Q: What does SCAN give for Rb2TaMnF6 [Fm-3m, #225]?
A: The largest spin moment on one atom is 4.514 μB.

Task: estimate the HSEsol result for Pt2Cu5Ni [I4/mmm] (remark: doubtful: the average over energy may be far from the value at the Fermi level itself, and can even change the other way).
Answer: density of states within about 0.2 eV of the Fermi level 0.348 states/eV per atom

Q: What does WC give for K2Li2SeTe [P4mm, #99]?
A: The volume is 26.6 Å³/atom.

Q: What does r2SCAN meta-GGA give for SrCa4CdSe6 [C2/m, #12]?
A: The static permittivity is 15.6.